Calculated properties

Q: What does MS2 give for an isolated sheet of IrSF (space group P3m1) (1-layer)?
A: The computed direct band gap is 2.467 eV.